| Formula | Symmetry | Case | Functional | Average B–O bond length over 2 bonds to the defect B [Å] |
|---|---|---|---|---|
| MgO | Fm-3m | B on Mg's site next to a vacancy of O, charge +1, Cs symmetry | PBEsol at r²SCAN's lattice | 1.426 |